| Crystal | System | Theory | Remark | Energy difference from the preferred form (site symmetry 1) [eV] | Mean bond distance between the arsenic atom and its first neighbours [Å] | d_min(As–NN) [Å] | Longest bond length around As [Å] | Displacement Δr of As relative to the host lattice site [Å] |
|---|---|---|---|---|---|---|---|---|
| InGaZnO4 (R3m) with As on 11.1% of the Zn sites (1.4×10²¹ cm⁻³) | crystal with Ga and Zn in separate layers, periodic array of neutral dopants, at the undoped r2SCAN lattice, a competing form, site symmetry m | r2SCAN meta-GGA | not checked against measurements | 0.25 | 2.024 | 1.856 | 2.163 | 0.15 |